Simulation summary

## In1 Pd2 Y5 (space group I4/mcm)
DFT-r2SCAN results
absolute value of eQV_zz/h at the indium nucleus: 74.2 MHz
highest nuclear quadrupole resonance frequency of indium: 12.4 MHz

## C₉H₂₇Si₃Sn (space group R32)
r2SCAN+rVV10 shifted to the HSE06 gap results
ordinary index no at 589 nm (E ⊥ c): 1.69
n (E ∥ c, λ = 589 nm): 1.72